DFT results

r2SCAN ΔSCF on r2SCAN+rVV10 geometries gives an F atom (in F5W; bonded to W; F-W 1.83 Å; one of 3 alike) of the adsorbed product of the step WF6 → WF5* + F* on bare GaN(10-10) (coverage 1.01 per nm²) (remark: not checked against measurements; the product may have lower forms) an initial-state component of the F 1s binding energy shift with respect to F bound to W in gaseous WF6 of -0.96 eV.

r2SCAN ΔSCF on r2SCAN+rVV10 geometries predicts that an F atom (bonded to N of the surface) of reacted F2 (split into F (on N) and F (on Hf)) on aminated monoclinic HfO2(001), with 3.8 bridging NH2 and 3.8 bridging OH per nm² (coverage 0.95 per nm²) (remark: not checked against measurements; the surface is metastable, as it has a lower form; other products may be lower) has a F 1s initial-state shift vs F bound to F in gaseous F2 of -2.23 eV.